Calculated properties

According to r²SCAN+rVV10, a bilayer of α-In2Se3-type Al2Se3 (fourfold side down) in AbBcA AbBcA stacking (sites lettered from the bottom, anions in capitals) (remark: not checked against measurements; rough, as the gap is nearly or fully closed) has an energy relative to AbBcA BcCaB stacking of 67.92 meV per unit cell, an interlayer spacing between the facing atomic planes of 3.970 Å and an electrostatic potential step (vacuum above minus below) of -3818.9 mV. According to LDA, a bilayer of α-In2Se3-type In2Te3 (fourfold side down) in AbBcA AbBcA stacking (sites lettered from the bottom, anions in capitals) (remark: not checked against measurements; rough, as the gap is nearly or fully closed; a layer's own planes slip at some shifts, so it may keep its form only by symmetry) has an energy relative to AbBcA BcCaB stacking of 141.01 meV per unit cell, an interlayer spacing between the facing atomic planes of 4.028 Å and an electrostatic potential step (vacuum above minus below) of -1478.5 mV.